GaInSe2 in P63mc, no. 186, two-dimensional crystal, 1-layer slab; r2SCAN+D3(BJ) (remark: doubtful); ionisation energy: 6.36 eV
AlAs, (110) film, about 12 Å thick; DFT-r2SCAN; ionisation energy: 5.63 eV
WSeTe, neutral selenium vacancy in a sheet, supercell of 36 atoms; DFT-r2SCAN (remark: doubtful); ionisation energy: 5.48 eV
rock-salt PbSe in Fm-3m, (001) surface, 18.5 Å film; DFT-HSE06; ionisation energy: 4.68 eV
B4N3P in R-3m, sheet, 2 layers; DFT-r2SCAN; ionisation energy: 6.24 eV
SnGe in F-43m, (110) surface, 6.5 Å film, hydrogen-capped; DFT (LDA); ionisation energy: 4.45 eV
Mg2CaSb2 (10-11) in P-3m1, no. 164, slab thickness = 14.2 Å; rSCAN; ionisation energy: 5.19 eV
δ-GaSe in P63mc, sheet, 1 layer; DFT (LDA); ionisation energy: 6.02 eV; vs measured: GaSe (phase not stated): ionisation energy = 5.4 eV